Simulation summary

* RhH(CO)₃* dissociation into RhH(CO)₂* and CO* on Rh(111): harmonic transition-state theory on rev-vdW-DF2 (remark: this method missed its lab check on barriers) log10 of the forward rate constant in s⁻¹ (200 °C) 10.4, log10 of the forward rate constant in s⁻¹ (300 °C) 10.8, log10 of the forward rate constant in s⁻¹ (400 °C) 11.2, log10 of the backward rate constant in s⁻¹ (300 °C, per site at unit coverages) 7.6
* CCHC(C)CHO(a) → CCHC(C)CO(a) + H(a) on the Ru(101̄1) facet: harmonic transition-state theory on r2SCAN+rVV10//rev-vdW-DF2 (remark: the same calculation in rev-vdW-DF2 missed its lab check on barriers) log10 of the forward rate constant in s⁻¹ (200 °C) 6.6, log10 of the forward rate constant in s⁻¹ (300 °C) 7.8, log10 of the forward rate constant in s⁻¹ (400 °C) 8.6, log10 of the backward rate constant in s⁻¹ (300 °C, per site at unit coverages) 6.4